Computed values

AFQMC run on NaLiS2 (space group P-6m2, No. 187) finished: cohesive energy = 3.144 eV/atom
AFQMC run on Li2BaCaAs2 (space group P-3m1, No. 164) finished: cohesive energy = 3.301 eV/atom
AFQMC run on GaAlSeS (space group P3m1, No. 156) finished: cohesive energy = 3.916 eV/atom
AFQMC run on BaSr2As2 (space group P-3m1, No. 164) finished: cohesive energy = 3.466 eV/atom
AFQMC run on Zn2C3 (space group C2/m, No. 12) finished: cohesive energy = 4.463 eV/atom
AFQMC run on LiH3O2 (space group C2/m, No. 12) finished: cohesive energy = 3.770 eV/atom
AFQMC run on CaTlSCl (space group R3m) finished: cohesive energy = 3.928 eV/atom
AFQMC run on AlPS2Se2 (space group C2) finished: cohesive energy = 3.650 eV/atom
AFQMC run on KO2Cl (space group C2/c) finished: cohesive energy = 2.656 eV/atom
AFQMC run on Ca2ZnO3 (space group Immm, No. 71) finished: cohesive energy = 4.741 eV/atom
AFQMC run on LiSrAs (space group P4/nmm, No. 129) finished: cohesive energy = 3.240 eV/atom
AFQMC run on c-BAs finished: cohesive energy = 4.630 eV/atom